DFT results

HSE06 hybrid DFT predicts that N on O's site next to Sn on Hf's site in monoclinic HfO2 (space group P21/c) has a net spin moment (charge +4) of 1 μB, a net spin moment (charge +2) of 1 μB, a net spin moment (charge +1) of 0 μB and a net spin moment (charge -1) of 0 μB.
HSE06 hybrid DFT gives the N-H pair (N_O–H_i) in theta-aluminum(III) oxide a net spin moment (charge +2) of 0 μB, a net spin moment (charge 0) of 0 μB and a net spin moment (charge -2) of 0 μB.
HSE06 hybrid DFT gives Cl on C's site next to N on C's site in 4H-SiC (space group P63mc) a net spin moment (charge +3) of 1 μB, a net spin moment (charge +2) of 0 μB, a net spin moment (charge +1) of 1 μB, a net spin moment (charge 0) of 0 μB and a net spin moment (charge -1) of 1 μB.
HSE06 hybrid DFT predicts that Mg on Ga's site next to a vacancy of Ga in wurtzite GaN (space group P63mc) (remark: the host may rearrange around Mg_Ga–v_Ga(+1); Mg_Ga–v_Ga can rearrange into a lower defect) has a net spin moment (charge +1) of 1 μB.